Crystal	System	Functional	Result
CH3 adsorbed on bare NiAl(110)	coverage 1.08 per nm², intact	vdW-DF2	shortest C-Al bond length between adsorbate and surface 2.02 Å
CH₃CH₂C(ads) on Al₃Sc(111) with Al/Sc termination	-	rev-vdW-DF2	minimum adsorbate–surface C–Al distance 1.97 Å; minimum adsorbate–surface C–Sc distance 2.19 Å; minimum adsorbate–surface H–Sc distance 2.14 Å; max. C-C bond length (adsorbate) 1.53 Å; longest C-H bond length in the adsorbate 1.16 Å
surface-bound CH₃CH(CH₃)NC(CH₃)NC(CH₂)CH₃ on aluminum-terminated θ-CuAl₂(001)	-	rev-vdW-DF2	minimum adsorbate–surface C–Al distance 2.10 Å; minimum adsorbate–surface N–Al distance 1.93 Å; max. C-C bond length (adsorbate) 1.53 Å; longest C-N bond length in the adsorbate 1.51 Å
CHNH₂ adsorbed on the (100) facet of RuAl with Al as the terminating layer	-	rev-vdW-DF2	minimum adsorbate–surface C–Al distance 1.95 Å; minimum adsorbate–surface C–Ru distance 2.44 Å; minimum adsorbate–surface N–Al distance 2.00 Å; carbon–hydrogen bond length in the adsorbate 1.11 Å; carbon–nitrogen bond length in the adsorbate 1.51 Å; nitrogen–hydrogen bond length in the adsorbate 1.03 Å